DFT results

1. 4H-SiC (space group #186), interstitial Al atom (Al_i), 4H structure, charge state +3, orientationally averaged, electron-phonon scattering not included: HSE06 (partly with r²SCAN force constants) + T-matrix and Boltzmann transport (remark: the same calculation in r2SCAN missed its lab check on dopants that give free carriers; the defect's scattering is probably a little low) critical defect density nc for a 10% loss of lattice thermal conductivity (LTC) at room temperature 8.7e+18 cm^-3, critical defect density nc for a 50% loss of lattice thermal conductivity (LTC) at room temperature 1.9e+20 cm^-3